DFT results

We ran one-shot HSE06 on r2SCAN+rVV10 orbitals and geometries on an unsupported (011) nanosheet comprising 8 cationic layers of orthorhombic Pca21-HfO₂ (polar axis c, at -1.5% biaxial strain, with 1 × (OH⁻ added on the positive face and H⁺ added on the negative face) per 36 Å² cell) (remark: not checked against measurements; the bare film is only metastable) and found that its energy change from the bare film (per pair of charges put on the faces, taking up H2O, negative if favorable) is -3.525 eV.